Simulation summary

According to HSE06 on r²SCAN geometries, an O atom (bonded to 1 In and 3 Zn; 3.09 Å from the defect) at an O vacancy holding two H (charge +2; as one H on metal and a hydroxyl; the missing O was bonded to 2 In and 1 Zn; nearest metals In at 2.0 Å, In at 2.3 Å, Zn at 2.7 Å, Ga at 3.4 Å and Ga at 3.6 Å) in amorphous InGaZnO4 (remark: such values missed their lab check; a learned potential made the glass; the structure isn't a minimum in HSE06) has an oxygen-17 quadrupolar coupling C_Q of -1.02 MHz.
At the hybrid DFT (HSE06) level, a Rh-on-Hf substitution in monoclinic hafnia (P2<sub>1</sub>/c, monoclinic) (lowest-energy configuration for each charge state) (remark: the supercell may bias an open shell's anisotropy; not checked against measurements) shows a formation energy sensitivity to equibiaxial tensile strain in the (001) plane for the defect with charge 0, ∂E<sub>form</sub>/∂ε of 123 meV/% and a strain derivative of the defect formation energy under uniaxial tension along [100], charge state 0 of 8 meV/%.
According to PBEsol + Boltzmann transport, ZnAg<sub>2</sub>Mg (Fm-3m, cubic) (remark: the same calculation in r2SCAN missed its lab check) has a phonon-limited electron mean free path at 295 K, calculated as ρλ divided by the phonon-limited resistivity of 18.5 nm and a current-weighted mean electron scattering length λ<sub>mfp</sub> at 295 K of 19.5 nm.
At the hybrid DFT (HSE06) level, a missing Si atom in 4H-silicon carbide (lowest-energy configuration for each charge state) (remark: not checked against measurements) shows a variation in defect formation energy with Fermi level at the top of the valence band, charge state -1, isotropic volume change of -1.5% of 46 meV, a variation in defect formation energy with Fermi level at the top of the valence band, charge state -1, isotropic volume change of +1.5% of -59 meV, an E<sub>form</sub>(ε<sub>biax</sub> = -2%) − E<sub>form</sub>(ε<sub>biax</sub> = 0), (001) plane, q = -1, E<sub>F</sub> = E<sub>V</sub> of -26 meV, an E<sub>form</sub>(ε<sub>biax</sub> = +2%) − E<sub>form</sub>(ε<sub>biax</sub> = 0), (001) plane, q = -1, E<sub>F</sub> = E<sub>V</sub> of -292 meV, a formation enthalpy change of the defect in charge state -1 with uniaxial loading along [100] to -1% strain, preferred orientation, Fermi energy at the valence-band edge of -50 meV and a formation enthalpy change of the defect in charge state -1 with uniaxial loading along [100] to +1% strain, preferred orientation, Fermi energy at the valence-band edge of -70 meV.
According to transition-state theory on ωB97M-V//r²SCAN+rVV10, the reaction O-H* + MoCp2H2 → O-MoH2(C5H5)* + CpH (MoCp2H2 = bis(cyclopentadienyl)dihydridomolybdenum) on hydroxylated (-111) surface of monoclinic ZrO<sub>2</sub>, with 4.5 bridging OH groups per nm² (surface cell area 1.33 nm², p = 10 Pa) (remark: r2SCAN+rVV10 missed its lab check on sticking probabilities; includes a rearrangement of the surface; its electronic state is in doubt) has an Arrhenius activation energy of the surface reaction starting from the adsorbed state at 250 °C of 1.96 eV and a log10 of the rate constant from the adsorbed state in s⁻¹ at 250 °C of -6.2.
At the LAK on r²SCAN geometries level, an O atom (bonded to 1 In, 1 Ga and 1 Zn; 3.51 Å from the defect) at interstitial H (charge -1; as H on metal; nearest metals Zn at 1.6 Å, Ga at 1.8 Å, Zn at 2.8 Å, Zn at 2.9 Å and Ga at 2.9 Å) in amorphous InGaZnO_x (In/Ga/Zn molar ratio 1/3/2) (remark: such values missed their lab check; a learned potential made the glass; usually not the lowest form at this charge) shows an oxygen-17 quadrupolar coupling C_Q of 4.41 MHz.
According to r²SCAN+rVV10, a single Ag adatom on bare wurtzite ZnO(10-10) (without surface reaction) (remark: this method missed its lab check) has an atomic binding energy to the surface, referenced to the atom in vacuum (positive if bound) of 1.36 eV.
According to r²SCAN+rVV10 with HSE06 band edges, a La-on-Ga substitution in zinc-blende gallium antimonide (F-43m, cubic) (remark: an unsure finite-size correction; not converged with the cell's size; spin-orbit coupling matters here, and is left out; less sure for a partly filled d or f shell; a charge may not be stable) has a (2+/0) thermodynamic transition level above the valence band edge of 0.19 eV and a (2+/0) thermodynamic transition level below the conduction band edge of 0.69 eV.
At the hybrid DFT (HSE06) level, hydrogen interstitial (H_i) in a-In-Ga-Zn-O with In:Ga:Zn = 2:1:2 (6-site average, hydroxyl O surrounded by 2 In and 1 Zn) (remark: a learned potential made the glass; not checked against measurements) shows an E<sub>m</sub>,min for one proton hop to another O, q = +1 of 0.85 eV.
According to hybrid DFT (HSE06), palladium interstitial embedded in the layer of an unsupported 2H-WSe<sub>2</sub> monolayer (remark: the same atoms are lower as another defect; such values missed their lab check) has a (2+/+) thermodynamic transition level above the valence band edge of -0.22 eV, a (2+/+) thermodynamic transition level below the conduction band edge of 2.29 eV, an absolute (+2/+1) transition level (vacuum level = 0) of -5.69 eV, a (+/0) thermodynamic transition level above the valence band edge of 0.58 eV, a donor ionization energy (+/0) of 1.49 eV and an absolute (+1/0) transition level (vacuum level = 0) of -4.89 eV.
According to r²SCAN + Landauer transport, θ-CuAl<sub>2</sub> (101)[010] STGB containing Mn substituted for Al (4.34 solutes per nm² of boundary) (remark: this method missed its lab check on pure metals' clean boundaries; a lower structure of the clean boundary exists; what a magnetic solute adds depends strongly on the functional; may not be converged) has an excess specific resistance relative to the clean boundary of 0.276 fΩ m², a RA of 0.944 fΩ m², a ⟨R⟩, average electron reflection probability of 48.0 % and an area-normalized Landauer conductance of 0.5082 ×10¹⁵ S/m².
At the RPBE level, As substituting for Si at the (101) twin boundary in MnP-type NiSi (one solute atom per 1.01 nm²) (remark: not checked against measurements) shows a min E<sub>seg</sub> vs. substitutional solute in bulk NiSi (E<sub>seg</sub> < 0: segregation favored) of -0.25 eV.
According to DFT (r2SCAN), silicon nitride (P6<sub>3</sub>/m, hexagonal) (isostructural with β-Si<sub>3</sub>N<sub>4</sub>, shear plane (01-10), shear direction [2-1-10], remaining stresses relaxed) has a shear stress (true) at 19.2% applied shear strain of 21.6 GPa and a shear stress (true) at 20.1% applied shear strain of 21.6 GPa.
At the PBE0-D3(BJ) level, gaseous BiH2(CF3) shows an electric dipole moment of 2.75 D, a HOMO level of -8.08 eV, a calculated H-L gap of 6.88 eV, a ZPE of 68.3 kJ/mol, a S°_298 of 350 J/(mol K) and a strongest infrared absorption peak, harmonic wavenumber of 1122 cm^-1.
At the LAK on r²SCAN geometries level, an O atom (neighbours Ga at 1.81 Å (which has 4 O), Zn at 1.91 Å (4 O), Zn at 1.94 Å (4 O); 3.72 Å from the defect) at an O vacancy holding one H (charge +1; as H on metal; the missing O was bonded to 2 Ga and 1 Zn; nearest metals Ga at 1.7 Å, Zn at 2.9 Å, Ga at 3.0 Å, Zn at 3.4 Å and Zn at 3.4 Å) in Ga-Zn-O in the amorphous phase (Ga:Zn at. ratio 1:2) (remark: such values missed their lab check; a learned potential made the glass) shows an oxygen-17 quadrupolar coupling C_Q of 5.55 MHz and a η (EFG) of 0.21.
According to DFT-PBEsol, a S-on-P substitution in B3 aluminium phosphide (charge state +1) has an onsite force constant Φ<sub>ii</sub> of the sulfur atom along any direction of 7.7 eV/Å².
At the HSE06 on r²SCAN+rVV10 geometries level, SrZrO<sub>3</sub> in its perovskite form (biaxially strained (110) film, ε = -2%, Pnma structure) (remark: not checked against measurements) shows a calculated energy band gap of 5.5 eV.
According to DFT-PBEsol, As migration by the interstitial mechanism in HfSiO4 (I41/amd) (path: the lowest for long-range travel along one line, charge -1) (remark: a rival form or path lies close; not checked against measurements) has a ΔP<sub>min</sub>, lowest principal value of the transition-state elastic dipole tensor less the orientational average of the ground-state one (P > 0 for expansion) of -11.3 eV, an intermediate principal component of the activation elastic dipole, saddle point minus orientation-averaged ground state (positive if it expands the crystal) of -2.2 eV and a largest eigenvalue of ΔP<sub>ij</sub> = P<sub>ij</sub>(saddle) − ⟨P<sub>ij</sub>(ground state)⟩ averaged over orientations (positive for lattice expansion) of 10.5 eV.
According to r²SCAN+rVV10, Hf(OEt)4 adsorbed on Ru(0001), with a full layer of H in fcc hollows (molecular adsorption, coverage 0.63 nm⁻²) (remark: at best metastable, as a reacted form is lower in r2SCAN+rVV10) has a surface deformation energy of 0.01 eV, an adsorbate contribution to the deformation energy of 0.10 eV, an interaction energy of the deformed adsorbate and surface of -1.17 eV and a change in nonlocal dispersion energy on adsorption of -0.88 eV.
According to CCSD(T)//ωB97X-D3(BJ), the gas-phase dissociative ionization e⁻ + LaCl → La⁺ + Cl + 2 e⁻ (remark: not checked against measurements; a ground state's spin is unsure; an atom's spin-orbit lowering may be too small) has a thermochemical threshold at 0 K of 10.67 eV.
According to RPBE//rev-vdW-DF2, a (10-10)-oriented surface of Al<sub>3</sub>Ni<sub>2</sub> (P-3m1, trigonal) (outer planes as cut: AlNi/Al/AlNi/AlNi at depths of 0.0/1.2/2.3/3.5 Å, axes: 4.0 × 4.0 × 4.9 Å) (remark: not checked against measurements) has an E<sub>surf</sub> of 2.0 J m⁻².
According to r²SCAN on r²SCAN+rVV10 geometries, a Hf atom (in HHfI2S; bonded to S and 2 I, and to 2 O of the surface) of the adsorbed product of the step O-HfI3* + H2S → O-HfI2(SH)* + HI (earlier: HfI4 binds at O-H and loses I as HI) on silanol-terminated SiO<sub>2</sub> (α-cristobalite, (101) face) with 4.9 single ≡Si–OH sites per nm² (surface coverage 0.61 nm⁻²) (remark: the product may have lower forms) has a ground-state QTAIM charge of Hf of 2.27 e, a QTAIM charge of Hf in the presence of the core hole, including the hole's charge of 2.16 e and a core-hole-induced increase in the adsorbate's Bader electron count (overestimates CT) of 0.27.
At the DFT (r2SCAN) level, an O atom (bonded to 1 In and 2 Ga; 3.80 Å from the defect) at interstitial H (charge +1; as a hydroxyl; nearest metals Zn at 2.4 Å, Zn at 2.6 Å, In at 2.7 Å, In at 2.7 Å and In at 2.8 Å) in amorphous InGaZnO_x (In/Ga/Zn molar ratio 2/2/1) (remark: such values missed their lab check; a learned potential made the glass) shows an oxygen-17 quadrupolar coupling C_Q of 5.17 MHz and a η (EFG) of 0.17.
At the CCSD(T)//PBE0-D3(BJ) level, the gas-phase reaction Mo(PhEt)2 → Mo(PhEt) + PhEt (PhEt: ethylbenzene) (remark: not checked against measurements) shows a bond strength as the dissociation enthalpy at T = 298 K of 380.4 kJ/mol.
At the collision theory for hard spheres 5 Å across level, the gas-phase oxidative addition Rh(MeCp) + HI → RhH(MeCp)I (remark: not checked against measurements; no saddle was found, and the real rate may be far lower; needs a change of spin, so may be far slower; may be far slower at low pressure) shows an upper limit of log10 of the reaction rate constant in cm³ per molecule per second (S = 0 pathway, 100 °C, P → ∞) of -9.6, an upper limit of log10 of the reaction rate constant in cm³ per molecule per second (S = 0 pathway, 200 °C, P → ∞) of -9.5, an upper limit of log10 of the reaction rate constant in cm³ per molecule per second (S = 0 pathway, 300 °C, P → ∞) of -9.5 and an upper limit of log10 of the reaction rate constant in cm³ per molecule per second (S = 0 pathway, 400 °C, P → ∞) of -9.5.
According to HSE06 + Boltzmann transport with a constant relaxation time, HfLa<sub>3</sub>Sb<sub>5</sub> (P6<sub>3</sub>/mcm, hexagonal) (structure optimized with r2SCAN) (remark: the same calculation in r2SCAN missed its lab check on Hall coefficients for a constant mean free path; without dispersion, so weakly bound layers or chains may lie too far apart; may not be converged; so anisotropic that a polycrystal's value can lie far from the mean) has an ordinary low-field Hall coefficient R<sub>H</sub> for B ∥ a at 295 K (negative for electrons) of 9.66 ×10⁻¹⁰ m³/C, a low-field ordinary Hall coefficient R<sub>H</sub> at 295 K for B ∥ c of 12.6 ×10⁻¹⁰ m³/C and a directionally averaged low-field Hall coefficient R<sub>0</sub> at T = 295 K of 10.7 ×10⁻¹⁰ m³/C.
According to rev-vdW-DF2, the reaction Ta(NH3)Cp(CO)* → TaCp(CO)* + NH3* on N-terminated ε-TaN(10-11) (remark: this method puts whole depositions too far uphill) has a reaction energy for separately adsorbed reactants and products of -0.93 eV.
According to B2GP-PLYP-D3(BJ)//ωB97X-D3(BJ), the gas-phase dissociative electron attachment e⁻ + Ga(SiMe3)Cl2 → GaCl2⁻ + SiMe3 (remark: not checked against measurements) has a thermochemical threshold at 0 K of 0.15 eV.
According to r²SCAN+rVV10, the reaction Si-O + NH3 → Si-NH2 + H-O of one molecule with one Si-O bond in Si<sub>27</sub>C<sub>18</sub>O<sub>45</sub>H<sub>54</sub> supercell representing low-k OSG (SiCOH) with 2 terminal methyls per 3 Si (at one Si–O–Si linkage of 130°, 1.64 Å breaking bond selected for a low-energy saddle point, target Si bonded to 3 O and 1 C, leaving O to 2 Si) (remark: the glass is a bond-switching model) has a zero-point energy correction to the pre-reaction complex energy (relative to the free gas and the empty glass) of 0.08 eV, a zero-point energy (ZPE) contribution to the transition state energy, referenced to the isolated molecule and the empty glass of 0.09 eV and a zero-point energy correction to the reaction energy (relative to the free gas and the empty glass) of 0.07 eV.
According to binary-encounter-Bethe (BEB) theory on Hartree-Fock orbitals with an ωB97M-V threshold, gaseous SiH3Br (name: bromosilane) (remark: not checked against measurements) has a total electron ionization cross section at 100 eV of 7.79 Å², a total electron ionization cross section at 200 eV of 5.76 Å², a total electron ionization cross section at 500 eV of 3.20 Å² and a total electron ionization cross section at 1000 eV of 1.89 Å².
At the ωB97M-V//ωB97X-D3(BJ) level, gaseous MoF4(NHMe) (name: tetrafluoro(methylamido)molybdenum) (remark: not checked against measurements) shows an EA (adiabatic) of 2.50 eV.
At the ωB97M-V//ωB97X-D3(BJ) level, gaseous ZnMe(vinyl) (name: methyl(vinyl)zinc) shows a C(2p) character of the hole left by vertical ionisation of 78 %, a H(1s) character of the hole left by vertical ionisation of 10 %, a C(2s) character of the hole left by vertical ionisation of 8 %, a fraction of the vertically ionized orbital outside the occupied free-atom shells of 5 % and an RMS radius of the vertically ionized orbital of 2.2 angstrom.